At the PW91 level, CaH₂ (calcium dihydride) [No. 137] (P = 16 GPa) (remark: doubtful: it includes the strain energy of another functional's geometry) shows an enthalpy difference with respect to the P42/mnm structure of -243.6 meV per atom.